DFT results

At the PET-OMat-S (machine-learned potential) level, HfRhNiCu (space group Pmmm) (-0.8% biaxial strain in the (001) plane) shows an atomic volume of 14.0 Å³/atom.
According to BEEF-vdW, CaLa2Ga3 (space group P4/mmm) (+1.2% uniaxial strain along [001]) has an atomic volume of 26.7 Å³/atom.